Simulation summary

Formula; Space group; System; Theory; Remark; ΔEf [eV]
Ca4Pd2Au; R-3m; neutral Pd vacancy, 28-atom cell, from the pure elements; r²SCAN; -; 1.60
Cd8S2Se5Te; Cm; neutral Se vacancy (site 2 of 5), 32-atom cell, from the pure elements; PET-OMat-S (machine-learned potential); -; 2.56
Sb4STe5; -; neutral Sb-on-Te antisite (site 2 of 3) in a sheet, 40-atom cell, from the pure elements; GGA-PBEsol; -; 0.84
Co6GaAl5; Cmmm, No. 65; neutral Ga_Al (site 3 of 3), 36-atom cell, chemical potentials of the pure elements; HSE; doubtful: it includes the strain energy of another functional's geometry; 0.78
Y6RhTe2; P31m, No. 157; neutral Rh_i, 27-atom cell, chemical potentials of the pure elements; GGA-PBEsol; -; 0.34
BaCuBiAs; P4/nmm, No. 129; neutral As_Cu, 32-atom cell, chemical potentials of the pure elements; HSE; doubtful: it includes the strain energy of another functional's geometry; 0.66
Ta4CoP; I422, No. 97; neutral Ta_Co, 24-atom cell, chemical potentials of the pure elements; SCAN+rVV10; doubtful: it includes the strain energy of another functional's geometry; 2.90
SrRuZnP; P4/nmm, No. 129; neutral V_Sr, 32-atom cell, chemical potentials of the pure elements; PET-MAD-S 1.6 (machine-learned potential); -; 2.57
LaY2InO; P4/mmm, No. 123; neutral O_i, 30-atom cell, chemical potentials of the pure elements; HSE; doubtful: it includes the strain energy of another functional's geometry; -4.38
Ni4ZnO5; C2/m, No. 12; neutral Zn_Ni (site 1 of 2), 30-atom cell, chemical potentials of the pure elements; GGA-PBEsol; not the ground state; -1.70
AuAg14Bi; Amm2; neutral Ag vacancy (site 2 of 7), 32-atom cell, from the pure elements; HSE; doubtful: it includes the strain energy of another functional's geometry; 0.87
Zr2Ti2NbN5; R3m; neutral Nb-on-Ti antisite (site 2 of 2), 40-atom cell, from the pure elements; PET-OMat-S (machine-learned potential); doubtful: the cells may differ in a second way, such as a distortion that only some of them made, so their differences needn't come from the stated change; 1.43
AlBiO4; Cmmm; neutral Al-on-Bi antisite, 24-atom cell, from the pure elements; rMS-RPBEl; doubtful: it includes the strain energy of another functional's geometry; -3.61
Mg3Zn8Ga; Cm; neutral Mg vacancy (next to 4 Mg and 12 Zn), 36-atom cell, from the pure elements; HSE; doubtful: it includes the strain energy of another functional's geometry; 0.85
In2GaAl3As6; P31m, No. 157; neutral H_i, 36-atom cell, chemical potentials of the pure elements; GGA-PBEsol; doubtful; 1.61
ordered YIr2Ge0.5Si1.5; P-4m2, No. 115; neutral B_i, 30-atom cell, chemical potentials of the pure elements; GGA-PBEsol; -; 1.11
HfTi5C3; C2/m; neutral C vacancy (site 1 of 4), 36-atom cell, from the pure elements; r²SCAN; -; 2.58
Mg3GaSn4; Pmmm; neutral H interstitial, 32-atom cell, from the pure elements; DFT-LDA; doubtful: it includes the strain energy of another functional's geometry; 0.54
Ca2Ir4ZnGa3; P-4m2, No. 115; neutral H_i, 40-atom cell, chemical potentials of the pure elements; vdW-DF-cx; doubtful: it includes the strain energy of another functional's geometry; -0.27
Nb2Cu3Al; P6_3/mmc, No. 194; neutral Cu_Al, 36-atom cell, chemical potentials of the pure elements; SevenNet-l3i5 (machine-learned potential); -; 1.14
BaZn2AlGe; I4mm, No. 107; neutral V_Zn, 25-atom cell, chemical potentials of the pure elements; GGA-PBEsol; -; 1.12
Ti2Au; I4/mmm; neutral Ti vacancy, 27-atom cell, Ti-rich; GGA-PBEsol; -; 2.85
Hf2Ir5Pt; Pbam, No. 55; neutral H_i, 32-atom cell, chemical potentials of the pure elements; r²SCAN; -; 0.18
CoCu2Al4; R-3m; neutral Al-on-Cu antisite, 28-atom cell, from the pure elements; MACE-MPA-0 (machine-learned potential); -; 0.24
Nb2BGe; P6_3/mmc, No. 194; neutral Ge_B, 32-atom cell, chemical potentials of the pure elements; rMS-RPBEl; doubtful: it includes the strain energy of another functional's geometry; 2.34
double perovskite Rb2NaInF6; -; neutral Rb_i, 30-atom cell, chemical potentials of the pure elements; HSE; doubtful: it includes the strain energy of another functional's geometry; 4.41
ordered Hf0.5Zr0.5Au; P4mm, No. 99; neutral Au_Hf, 32-atom cell, chemical potentials of the pure elements; PET-OMat-S (machine-learned potential); -; 1.25
NbNiSn; P6_3/mmc, No. 194; neutral V_Ni, 36-atom cell, chemical potentials of the pure elements; HSE; doubtful: it includes the strain energy of another functional's geometry; 0.99
HgZn7SeTe7; Pm; neutral Zn vacancy (site 7 of 7), 32-atom cell, from the pure elements; optB88-vdW; doubtful: it includes the strain energy of another functional's geometry; 1.50
ordered GaP0.5Sb0.5; P1, No. 1; neutral V_Sb (site 2 of 3), 24-atom cell, chemical potentials of the pure elements; MACE-MPA-0 (machine-learned potential); -; 2.00
rock-salt indium mononitride; -; neutral F_i, 32-atom cell, chemical potentials of the pure elements; HSE; doubtful: it includes the strain energy of another functional's geometry; 2.31
In5S8; I-4m2, No. 119; neutral S_i, supercell of 26 atoms, under sulfur-rich conditions; BEEF-vdW; doubtful: it includes the strain energy of another functional's geometry; -0.73